Calculated properties

Compound	Space group	Theory	Enthalpy of formation [eV atom⁻¹]
HgZn4Se2Te3	R3m	PBEsol	-0.39
HfPdPtAl	F-43m	PBEsol	-0.95